Simulation summary

Zn3SeTe2 [P3m1] by PET-OMAD-S (machine-learned potential) → enthalpy of formation -0.47 eV atom⁻¹